crystal & system & method & remark & overall E$_{a}$ (max. rise from any state to a later state, incl. desorption) [eV] \\
\hline
β-Si$_{3}$N$_{4}$(0001) surface with 6.0 NH$_{2}$/nm² and 6.0 NH/nm² & reaction N-H* + Al(OiPr)3 → N-Al(OiPr)2* + iPrOH (first ligand exchange), 1.50 nm² surface cell & rev-vdW-DF2//r²SCAN+rVV10 & r2SCAN+rVV10 missed its lab check on barriers; the path ends above the lowest product, and the step's own rise may be far lower & 2.14 \\